| Compound | Symmetry | Case | Theory | Remark | Surface energy [J/m2] |
|---|---|---|---|---|---|
| MnCoSi4 | C2/m | (011) surface, no spin | DFT (r2SCAN) | - | 1.81 |
| ErZrRu2 | Fm-3m | (110) surface | r²SCAN+U | - | 2.11 |
| YRuBeB | Pna21 | (210) surface | DFT (r2SCAN) | may be polar | 2.17 |
| CsTi2SbO6 | P-1 | (001) slab | DFT (r2SCAN) | - | 0.05 |
| Mg2Zr2(TeO6)(BO3)2 | C2 | (10-3) slab | DFT (r2SCAN) | - | 1.27 |
| CaIrSi2P | I4mm | (100) slab | DFT (PBEsol) | - | 1.24 |
| CoAl(BO3)2 | R-3 | (2-1-16) surface, no spin | DFT (r2SCAN) | - | 1.91 |
| LiGe | I41/amd | (116) surface | DFT (r2SCAN) | - | 0.58 |
| TiFe5Si4 | R-3m | (0001) slab, spin polarization neglected | DFT (r2SCAN) | - | 2.76 |
| Cu3TaTe4 | P-43m | (110) slab | r²SCAN+rVV10 | - | 0.70 |
| SrCa6Pd3O12 | P2/c | (010) slab | DFT (r2SCAN) | - | 1.10 |
| LaGaGeO5 | P-1 | (110) slab | DFT (r2SCAN) | - | 0.45 |
| La9Ce3N13 | R3 | (31-42) surface | DFT (r2SCAN) | - | 0.73 |
| Zr3SiC2 | P63/mmc | (10-10) surface | DFT (r2SCAN) | - | 1.84 |
| HfTa2As2Se | P-6m2 | (11-20) slab | DFT (r2SCAN) | - | 1.53 |
| K4Sr3Bi(CO3)4SF3 | Pmm2 | (010) surface | r²SCAN+rVV10 | - | 0.25 |
| Y3NiRh2 | P-3m1 | (01-11) surface, no spin | DFT (r2SCAN) | - | 1.34 |
| Sb2TeS2 | Pnma | (100) slab | r²SCAN+D4 | - | 0.14 |
| InAl2BiSb2 | P3m1 | (11-20) slab | r²SCAN+rVV10 | - | 0.58 |
| NbON | Pbca | (111) slab | r²SCAN+rVV10 | - | 1.65 |
| Cs2PbGe | I4_1cd | (112) slab | DFT (r2SCAN) | - | 0.16 |
| LiAgGa2S4 | I-4 | (110) slab | r²SCAN+rVV10 | - | 0.65 |
| Sn3W2O9 | P2_13 | (100) slab | DFT (r2SCAN) | - | 0.22 |
| TlNbI3Br2Cl | P1 | (021) slab | r²SCAN+rVV10 | - | 0.16 |